Calculated properties

The (112) facet of InCa2 [Pnma] was studied in DFT (PBEsol), where its surface energy equals 0.7 J/m2. Within RPBE, the (11-20) facet of Rh2La3 [R-3] (slab: large) is found to have an adsorption energy of CO by RPBE of -1.991 eV.